1. Ga5AlNP5 (space group #6), Cd incorporated on the Ga sublattice (site 4 of 5), 1 in every 10 substituted: r2SCAN energy of substitution 1.72 eV
2. Ga6N2PAs3 (space group #1), neutral Ga vacancy defect (site 5 of 6), calculated in a cell of 24 atoms: HSE06 electronic density of states near the Fermi level (within about 0.4 eV) 0.171 states/eV per atom
3. MgZnSSe (space group #186), (10-10) surface, film 6.9 angstroms in thickness: N12-SX calculated bandgap 3.31 eV
4. Zr4Fe3RuCo16 (space group #215): r2SCAN volumetric mass density 8.539 g cm⁻³, average nearest-neighbor distance 2.513 Å, unit-cell parameter a 6.743 Å, mean Fe–neighbor distance (16 nearest neighbors) 2.826 Å, mean Ru–neighbor distance (16 nearest neighbors) 2.827 Å
5. RhPt2B (space group #59), neutral Rh vacancy defect, calculated in a cell of 32 atoms: HSE06 electronic density of states near the Fermi level (within about 0.4 eV) 0.461 states/eV per atom
6. SrCaCu2As2 (space group #164), Te incorporated on the As sublattice, 1 in every 8 substituted: PBEsol+D3(BJ) (remark: doubtful: it includes the strain energy of another functional's geometry) energy of substitution 0.73 eV
7. Ta3Si5C8 (space group #6), B incorporated on the Si sublattice (site 3 of 5), 1 in every 10 substituted: HSE06 (remark: doubtful: the cell isn't fully relaxed) energy of substitution 1.38 eV
8. TmCo2B2C (space group #139): PET-OMat-S (machine-learned potential) E_f -0.48 eV atom⁻¹
9. V6RuPd (space group #200), neutral vanadium on the Ru site, calculated in a cell of 32 atoms: MS-PBEl electronic density of states near the Fermi level (within about 0.4 eV) 0.932 states/eV per atom
10. SrMgPd2Ga (space group #119), Zn incorporated on the Ga sublattice, 1 in every 5 substituted: MS-B86bl electronic density of states near the Fermi level (within about 0.4 eV) 0.431 states/eV per atom
11. Sc8C3Se4O (space group #166), Br incorporated on the Se sublattice (site 1 of 2), 1 in every 8 substituted: v2-sregTM electronic density of states near the Fermi level (within about 0.4 eV) 0.322 states/eV per atom
12. YTlSSe (space group P63mc): PBEsol elastic Debye temperature θ_D 221.8 K